Simulation summary

## Ir5Rh4 [Immm], (001) surface, 22.8 Å film
HSE results
remark: doubtful: it includes the strain energy of another functional's geometry
surface energy: 3.25 J/m²

## IrCo2Ni [P-6m2], (11-20) surface, 6.5 Å film
LDA results
remark: doubtful: it includes the strain energy of another functional's geometry
surface energy: 3.35 J/m²